Simulation summary

Formula & Symmetry & System & Method & Result \\
\hline
hexagonal BaSiZn & P6$_{3}$/mmc, #194 & (10$\bar{1}$0) in-plane biaxial strain of +2.4% & AM05 & density of states within about 0.2 eV of the Fermi level 0.325 states/eV per atom \\
orthorhombic Pd$_{3}$Pt$_{3}$Y$_{2}$ & Pmmm, #47 & biaxially strained by +3% in the (001) plane, cell otherwise fixed & TPSS & density of states within about 0.2 eV of the Fermi level 0.737 states/eV per atom \\
tetragonal AsNi$_{5}$Tl & P4/mmm, #123 & - & LDA & density of states within about 0.2 eV of the Fermi level 0.246 states/eV per atom \\
RhAl2 & I4/mmm & - & HSE06 & density of states within about 0.2 eV of the Fermi level 0.210 states/eV per atom; mean Fermi velocity 8.032 10⁵ m/s \\
KMn2H7 & Cmmm & - & TM & density of states within about 0.2 eV of the Fermi level 0.242 states/eV per atom; spin polarisation near the Fermi level -45.66 %; largest spin moment on one atom 3.284 μB \\
tetragonal AlLa$_{2}$Li$_{3}$Pb$_{4}$ & P$\bar{4}$m2, #115 & - & SCAN & density of states within about 0.2 eV of the Fermi level 0.119 states/eV per atom \\
orthorhombic Ag$_{2}$Al$_{6}$MoNi & Amm2, #38 & -3% strain applied along the [100] axis & PBEsol & density of states within about 0.2 eV of the Fermi level 0.351 states/eV per atom; energy relative to the unstrained cell 5.042 meV/atom; uniaxial stress, positive in tension -3.565 GPa \\
trigonal PtS$_{3}$SnTe & P3m1, #156 & -1.6% strain applied along the [11$\bar{2}$0] axis & r2SCAN+rVV10 & density of states within about 0.2 eV of the Fermi level 0.245 states/eV per atom; energy relative to the unstrained cell 1.783 meV/atom; uniaxial stress, positive in tension -1.527 GPa \\